With DFT (r2SCAN), we obtain for diffusion of interstitial tin in TiSi2 (titanium disilicide) [Cmcm] (a < c < b) (remark: not checked against measurements) a migration barrier (along [001]) of 2.15 eV, a migration barrier (within the (010) plane) of 2.18 eV, a migration barrier (in all three dimensions) of 3.22 eV and a solution energy at the highest saddle (against bulk Sn) of 8.08 eV. With optB88-vdW on rev-vdW-DF2 geometries, we obtain for an ordered monolayer of the alkyne C6H10 (R-C≡CH → RCC* + ½ H2, R = butyl) on bare Ag(111) (3.97 molecules per nm², 2 per cell) (remark: not checked against measurements; noisy by about 0.05 eV) a work function of the uncoated surface of 4.80 eV. Calculations on the gas-phase dissociative electron attachment e⁻ + WCl5(py) → WCl4(py)⁻ + Cl (py: pyridine) with B2GP-PLYP-D3(BJ)//ωB97X-D3(BJ) (remark: not checked against measurements) yield a thermochemical threshold energy at 0 K of 1.04 eV. Calculations on the Wulff shape of monoclinic (P21/c) ZrO2 (with water at a chemical potential of -1.0 eV from a free molecule's energy at 0 K, built from the faces (-101), (-111), (001), (010), (011), (100), (101), (110), (111)) with r2SCAN+rVV10 (remark: not checked against measurements) yield an area share of the (101) faces of 2 %. Calculations on a surface N atom (bonded to H and 2 Hf, and to Cl of the adsorbate; level with the adsorbate-free surface's top heavy atom) beside reacted Cl2 (split into Cl (on Hf) and Cl (on N)) on amino-functionalized (001) facet of monoclinic-phase HfO2, carrying 3.8 NH2 bridges and 3.8 OH bridges per nm² (adsorbed at a surface density of 0.95 × 10¹⁴ per cm²) with r2SCAN ΔSCF on r2SCAN+rVV10 geometries (remark: its lab check passed, but had no case like this; the surface is metastable, as it has a lower form; other products may be lower) yield a core-level N 1s binding energy (from the vacuum level of the adsorbate-free surface, calibrated to one measured line) of 403.15 eV. Calculations on an O atom (bonded to 3 In; 2.27 Å from the defect) at an O vacancy (charge +2; the missing O was bonded to 3 In and 1 Zn; nearest metals Zn at 2.1 Å, In at 2.3 Å, In at 2.4 Å, In at 2.6 Å and Ga at 3.8 Å) in amorphous indium gallium zinc oxide with an atomic ratio of In:Ga:Zn = 3:1:1 with LAK on r2SCAN geometries (remark: such values missed their lab check; a learned potential made the glass) yield a quadrupole coupling C_Q of ¹⁷O of 5.25 MHz. Calculations on a Ga atom (bonded to 4 O; to 5 O without the defect; 2.13 Å from the defect) at an O vacancy (charge 0; the missing O was bonded to 3 Ga; nearest metals Ga at 1.7 Å, Ga at 1.7 Å, Ga at 2.1 Å, Ga at 3.1 Å and Ga at 3.2 Å) in amorphous Ga2O3 (a-Ga2O3) with HSE06 on r2SCAN geometries (remark: such values missed their lab check; a learned potential made the glass) yield a quadrupole coupling C_Q of ⁷¹Ga of -20.0 MHz. With optB86b-vdW on r2SCAN geometries, we obtain for vacancy-mediated zirconium self-diffusion in ZrC (zirconium carbide) [Fm-3m] (self-diffusion) (remark: not checked against measurements; a lower resting form isn't counted; activation energies built on it missed their lab check) a migration barrier (in all three dimensions) of 4.54 eV. With DFT (r2SCAN), we obtain for an O atom (bonded to 3 In and 1 Zn; 2.56 Å from the defect) at an O vacancy with one H 3.5 Å away (charge -1; as H on metal; the missing O was bonded to 3 In and 1 Zn; the metals nearest to the vacant site are In at 1.9 Å, In at 2.2 Å, In at 2.2 Å, In at 2.4 Å and Zn at 2.9 Å) in amorphous indium gallium zinc oxide with an atomic ratio of In:Ga:Zn = 4:2:3 (remark: such values missed their lab check; a learned potential made the glass; it may ionize in a larger cell; metals trap two of the electrons, and in HSE06 such forms are almost never as stable as charge +1; the sign means little, as η is near 1) a quadrupole coupling C_Q of ¹⁷O of -3.10 MHz and a field-gradient asymmetry η of 0.91. Calculations on the aqueous oxidation of the Si-Si bond of SiF3-SiF3 (a cluster model of silicon) by peracetic acid (3 further explicit waters, etchant at 1 mol/L, multistep oxidation) with LC-ωPBE-D3(BJ)/SMD//B3LYP-D4 (remark: this method missed its lab check) yield a Gibbs energy of the reactant complex relative to the separated reactants (25 °C) of 5.7 kJ/mol, a Gibbs energy of the first transition state relative to the separated reactants (Si-O forms, 25 °C) of 6.4 kJ/mol, a Gibbs energy of the first intermediate relative to the separated reactants (with the bond whole, 25 °C) of -17.9 kJ/mol, a Gibbs energy of the second transition state relative to the separated reactants (Si-O forms, 25 °C) of 5.4 kJ/mol, a Gibbs energy of the second intermediate relative to the separated reactants (with the bond whole, 25 °C) of -5.7 kJ/mol and a Gibbs energy of the third intermediate relative to the separated reactants (with the bond whole, 25 °C) of -2.7 kJ/mol. With binary-encounter-Bethe (BEB) theory on Hartree-Fock orbitals with an ωB97M-V threshold, we obtain for gaseous AlS (name: aluminium monosulfide) (remark: this method missed its lab check) a peak total electron-impact ionization cross section of 8.30 Å². With HSE06 (partly with r2SCAN force constants) + T-matrix and Boltzmann transport, we obtain for W_Al in AlN (aluminum nitride) (defect charge +2, spin moment 1 μB, n_def = 1×10²⁰ cm⁻³, scattering by free carriers excluded, direction-averaged) (remark: the same calculation in r2SCAN missed its lab check on dopants that give free carriers; the defect's scattering is probably a little low; leaves out scattering by the defect's spin or reorientation; from a small supercell, whose images affect the defect strongly; the force constants are rough) a reduction of the lattice thermal conductivity at 300 K of 73 % and an added thermal resistivity at 300 K of 8.1 m K/kW. With r2SCAN+rVV10, we obtain for a surface Ge atom (bonded to 3 Ge, and to C of the adsorbate; 0.5 Å below the adsorbate-free surface's top heavy atom; one of 2 alike) beside intact adsorbed C2H4 on bare Ge(100) slab with p(2×2) dimer buckling (adsorbed at a surface density of 0.78 × 10¹⁴ per cm²) a shortest bond length Ge-Ge of 2.45 Å, a longest bond length Ge-Ge of 2.46 Å and a bond length Ge-C (to the adsorbate) of 2.03 Å. Calculations on a thermal ALD recipe for Ru on Ru(10-11) (pulse order: (EtC6H5)Ru(1,3-chd), O3) (doses: 10 Pa for 2 s then 100 Pa for 10 s, with 5 s purges, PhEt: ethylbenzene, chd: 1,3-cyclohexadiene) with a mean-field microkinetic model on r2SCAN+rVV10//rev-vdW-DF2 (worse than guessing on published processes) (remark: this model missed its lab check; the model has no sink for the precursor's carbon, so any that stays limits growth; no sign that the precursor is stable; saturation is unsure, as dense layers rebuild the surface) yield a highest temperature of the ALD window (scanned from 50 to 400 °C) of 400 °C. With hybrid DFT (HSE06), we obtain for Ni on Si's site near the interface of pseudomorphic Si0.75Ge0.25 on Si(001) (2.1 Å into the Si0.75Ge0.25 from interface 1, at a site bonded to 4 Si) (remark: one site in one model) a net spin moment (charge state -1) of 1 μB, a length of the Ni atom's shortest bond, to Si (charge state -1) of 2.227 Å, an intrinsic atomic orbital (IAO) charge of the Ni atom (charge state -1) of 0.47 e and a largest Hirshfeld spin of one atom, on Ni (charge state -1) of 0.56 μB. With rev-vdW-DF2, we obtain for the reaction RuO3* → RuO2* + O* on Al/Ru-terminated RuAl(110) (remark: this method puts whole depositions too far uphill) a reaction energy (each species adsorbed separately) of -0.71 eV. With ωB97M-V/C-PCM//B3LYP-D4, we obtain for the aqueous reaction Si(NH2)F2-NHSiH3 + HF + HCl (Si–N cleavage, silicon nitride cluster model) (3 additional explicit water molecules, 1 M preassociated etchant, associative pathway) (remark: this method missed its lab check) a Gibbs energy of the reactant complex relative to the separated reactants (25 °C) of 4.5 kJ/mol, a Gibbs energy of the first transition state relative to the separated reactants (Si-F forms, 25 °C) of 8.5 kJ/mol, a Gibbs energy of the first intermediate relative to the separated reactants (adduct, 25 °C) of -41.6 kJ/mol, a Gibbs energy of the second transition state relative to the separated reactants (2 H transfers, 25 °C) of -35.9 kJ/mol, a Gibbs energy of the second intermediate relative to the separated reactants (adduct, 25 °C) of -53.4 kJ/mol and a Gibbs energy of the third intermediate relative to the separated reactants (adduct, 25 °C) of -114.8 kJ/mol. Calculations on Hf-O bond breaking in the cluster Hf(OH)3-OZr(OH)3, modelling doped or mixed HfO2, by H2O2 in aqueous solution, the O-O bond of H2O2 kept intact (with 3 extra explicit water molecules and 1 M etchant, route where the new group first attaches to the metal) with r2SCAN-D4/SMD//B3LYP-D4 (remark: this method missed its lab check; includes the metal's uptake of water; the metal may hold too few waters; forms with a further bridge, which can be much lower, were left out) yield a Gibbs energy of the reactant complex relative to the separated reactants (25 °C) of -73.4 kJ/mol, a Gibbs energy of the first transition state relative to the separated reactants (Hf-O forms, 25 °C) of -60.2 kJ/mol, a Gibbs energy of the first intermediate relative to the separated reactants (with the bond whole and a new group other than water on the metal, 25 °C) of -88.2 kJ/mol, a Gibbs energy of the second intermediate relative to the separated reactants (with the bond whole and a new group other than water on the metal, 25 °C) of -113.6 kJ/mol and a Gibbs energy of the third intermediate relative to the separated reactants (with the bond whole and a new group other than water on the metal, 25 °C) of -112.4 kJ/mol. With HSE06-D3(BJ)//r2SCAN+rVV10 with a ωB97M-V cluster correction, we obtain for the etch step (*O)2SiF2 + HF(g) + H2O(g) → (*O)SiF3 + *OH + H2O(g) (HF breaking the Si-O back bond, with H2O as the proton's relay; once the site has reacted with 1 HF) on amorphous SiO2 with a surface F coverage of 4.1 nm⁻² (site: Si, initial bonds: F 1.56 Å, F 1.57 Å, O 1.60 Å, O 1.60 Å, bond broken: 1.60 Å, cell area: 1.45 nm²) (remark: not checked against measurements; one patch of a glass that a learned potential made; one site of one small amorphous model; the surface is metastable, as it has a lower form) a co-adsorption energy of both molecules before reaction (negative if bound) of -0.88 eV, a reaction energy (from the separated reactants to the separated products) of -0.64 eV, a reaction energy (from the separated reactants to the adsorbed products, before desorption) of -1.14 eV and a desorption energy of the gaseous product of 0.50 eV. With optB86b-vdW, we obtain for a 4-layer stack of GaSe in AbbA BaaB AccA CaaC stacking (sites lettered from the bottom, anions in capitals) (remark: not checked against measurements) a valence band maximum relative to the vacuum above of -5.420 eV and a conduction band minimum relative to the vacuum above of -4.295 eV. With r2SCAN+rVV10, we obtain for monoclinic (P21/c) HfO2 with Se on 6.25% of the anion sites (stress-free, Hf32O60Se4 cell) a mean Born effective charge of Hf of 5.20 e, a mean Born effective charge of O of -2.65 e and a mean Born effective charge of Se of -1.85 e. With ωB97M-V//ωB97X-D3(BJ), we obtain for the gas-phase dissociation BH(iPr)2 → B(iPr)2 + H (remark: not checked against measurements) a bond dissociation energy at 0 K of 4.48 eV. With DFT (r2SCAN), we obtain for a Ga atom (with a share of the trapped electrons; neighbours O at 1.88, 1.90 and 1.93 Å; nearest metal Ga at 2.59 Å; 1.49 Å from the defect) at an O vacancy with one H 2.8 Å away (charge -1; as H on metal; the missing O was bonded to 2 Ga and 1 Zn; the metals nearest to the vacant site are Ga at 1.5 Å, Ga at 1.5 Å, Zn at 2.6 Å, Ga at 3.5 Å and Zn at 3.5 Å) in Ga-Zn-O in the amorphous phase (Ga:Zn at. ratio 2:1) (remark: a learned potential made the glass; metals trap two of the electrons) a gain of s electrons in the atom's sphere (relative to the same atom without the defect) of 0.09. With r2SCAN+rVV10, we obtain for polar o-HfO2 co-doped on the cation sublattice with Mg (3.12%) and Ta (6.25%) (zero stress, one Hf29Ta2MgO64 special quasirandom structure (SQS)) (remark: not checked against measurements) a mean optical permittivity of 4.76.